Calculated properties

Within r²SCAN, an O atom (bonded to 2 In, 1 Ga and 1 Zn; 3.72 Å from the defect) at interstitial H (charge -1; as H on metal; nearest metals Ga at 1.6 Å, Ga at 2.0 Å, Ga at 2.8 Å, Zn at 3.3 Å and In at 3.4 Å) in low-density non-crystalline InGaZnO₄ (mass density 4.75 g/cm³) (remark: such values missed their lab check; a learned potential made the glass; usually not the lowest form at this charge) is found to have a C_Q(¹⁷O) of -1.24 MHz and an electric-field-gradient (EFG) asymmetry η of 0.82.